Calculated properties

Formula  Symmetry  System  Functional  Remark  Result
cubic copper (Cu)  Fm-3m  Mo_Cu–Cl_Cu defect pair, supercell with 108 lattice sites  DFT-r2SCAN  this method missed its lab check on indium's pairs in Cu and Ag  binding energy (of the most stable configuration found, positive if they attract) 0.103 eV
Y adatom on a free-standing 1T-HfSe₂ monolayer containing a single top-layer Se vacancy  -  -  r2SCAN+rVV10  this method missed its lab check; a site away from the opening is lower  binding energy (at its deepest site, against the free atom, positive if bound) 4.41 eV; energy relative to bulk Y (at its deepest site) -0.08 eV; energy relative to an adatom on the pristine sheet (at its deepest site) -0.23 eV
cubic aluminum (Al)  Fm-3m  Si_Al-O_i pair, separated by 3.29 Å, 2 host atoms adjacent to both, 4 Al around O, 108-site supercell  DFT-r2SCAN  not checked against measurements; may not be converged with the k-mesh  binding energy (positive if they attract) 0.041 eV
one Sn atom on free-standing monolayer 1H-MoS2 with two neighbouring empty S columns  -  -  r2SCAN+rVV10  this method missed its lab check; a lower state that displaces an atom of the sheet isn't counted  binding energy (at its deepest site, against the free atom, positive if bound) 3.60 eV; energy relative to bulk Sn (at its deepest site) -0.21 eV; energy relative to an adatom on the pristine sheet (at its deepest site) -2.41 eV
single strontium atom on free-standing graphene with a V6 hexavacancy (one ring)  -  -  r2SCAN+rVV10  this method missed its lab check  binding energy (at its deepest site, against the free atom, positive if bound) 6.49 eV; energy relative to bulk Sr (at its deepest site) -4.51 eV; energy relative to an adatom on the pristine sheet (at its deepest site) -5.24 eV
lone copper (Cu) atom on free-standing pristine monolayer 1H-MoS₂, lattice stretched 2% in both in-plane directions  -  -  r2SCAN+rVV10  this method missed its lab check  binding energy (at its deepest site, against the free atom, positive if bound) 1.95 eV; energy relative to the free atom (at the transition state for passing through) 1.27 eV; energy relative to bulk Cu (at its deepest site) 2.19 eV; energy relative to bulk Cu (at the transition state for passing through) 5.40 eV
tetragonal copper dialuminide (CuAl₂)  I4/mcm  N-O interstitial pair, solutes separated by 4.93 Å in a θ-phase supercell of 96 sites, no host atom adjacent to both, 4 Al next to N and 4 Al next to O  RPBE on rescaled r2SCAN geometries  not checked against measurements  binding energy (positive if they attract) -0.014 eV
one Y atom on free-standing monolayer 1H-MoS2 with two S vacancies, one in each face and as close as they can be  -  -  RPBE on r2SCAN+rVV10 geometries  the same calculation in r2SCAN+rVV10 missed its lab check  binding energy (at its deepest site, against the free atom, positive if bound) 4.41 eV; energy relative to the free atom (at the transition state for passing through) 0.83 eV; energy relative to an adatom on the pristine sheet (at its deepest site) -2.61 eV; energy relative to an adatom on the pristine sheet (at the transition state for passing through) 2.63 eV